Computed values

Sn3Pb3Si2 (P3m1), +2% uniaxial strain along [1-100], other dimensions held
functional: DFT-PBE
mean distance to the nearest neighbour: 2.776 Å
shortest distance from Si to its first shell of neighbours: 2.666 Å
longest distance from Si to its first shell of neighbours: 2.817 Å

ordered SnS1.25Se0.75 (P3m1)
functional: PET-MAD-S 1.6+D3(BJ) (machine-learned potential)
energy of formation: -0.5 eV/atom

Rb5CuSe3 (P-62m), under biaxial strain of +1% in the (11-20) plane
functional: PET-OMat-S (machine-learned potential)
volume: 42 Å³/atom

B2 NiAl
functional: DFT (LDA)
remark: doubtful: it includes the strain energy of another functional's geometry
energy relative to the P213 structure: -19.35 meV/atom

TiTaAl6 (Cmmm), under biaxial strain of +1.5% in the (010) plane
functional: DFT-r2SCAN
volume: 16 Å³/atom

In2GaScTe6 (P-6m2)
functional: MACE-MPA-0 (machine-learned potential)
elastic constant C11: 42.71 GPa
elastic constant C12: 48.80 GPa
elastic constant C13: 21.31 GPa
elastic constant C33: 67.66 GPa
elastic constant C44: 4.24 GPa

Zr6CN5 (P2/m), +2.4% uniaxial strain along [100]
functional: DFT-r2SCAN
lattice constant a: 5.789 Å
lattice constant b: 3.244 Å
lattice constant c: 7.920 Å
density: 7.028 g/cm³
mean distance to the nearest neighbour: 2.296 Å
shortest distance from N to its first shell of neighbours: 2.284 Å

MgHgIn4S8 (F-43m), under biaxial strain of +3% in the (110) plane
functional: DFT-r2SCAN
volume: 24 Å³/atom